RbZr5N6 (space group P-3m1) was studied in r²SCAN, where its shear modulus μ equals 103 GPa and its elastic modulus equals 260 GPa.

IrBe (space group P-6m2, No. 187) was studied in r²SCAN, where its shear modulus μ equals 132 GPa and its elastic modulus equals 337 GPa.

Within r²SCAN, Cu4Mo5O17 (space group P-1) is found to have a shear modulus μ of 33 GPa and an elastic modulus of 88 GPa.

CaCu5 (space group P6/mmm, No. 191) was studied in GGA-PBEsol, where its shear modulus μ equals 45 GPa and its elastic modulus equals 119 GPa.

Within r2SCAN+U, TlYNi2O7 (space group Imma, No. 74) is found to have a shear modulus μ of 103 GPa and an elastic modulus of 266 GPa.

Within r²SCAN, Ba2NiO4 (space group I4/mmm) is found to have a shear modulus μ of 48 GPa and an elastic modulus of 123 GPa.

Within GGA-PBEsol, Sc2TlC (space group P6_3/mmc, No. 194) is found to have a shear modulus μ of 55 GPa and an elastic modulus of 137 GPa.

Within r2SCAN+rVV10, Cs2SnGeTe4 (space group P21/c) is found to have a shear modulus μ of 7 GPa and an elastic modulus of 19 GPa.

BeW6O12 (space group R3, No. 146) was studied in GGA-PBEsol, where its shear modulus μ equals 86 GPa and its elastic modulus equals 215 GPa.

Within r²SCAN, VNiPt2 (space group Pmmn, No. 59) is found to have a shear modulus μ of 96 GPa and an elastic modulus of 256 GPa.

Tl2HgSnTe4 (space group I-42m, No. 121) was studied in r2SCAN+rVV10, where its shear modulus μ equals 15 GPa and its elastic modulus equals 37 GPa.

Hf3Ni3Bi3Sb (space group R3c, No. 161) was studied in r2SCAN+rVV10, where its shear modulus μ equals 64 GPa and its elastic modulus equals 163 GPa.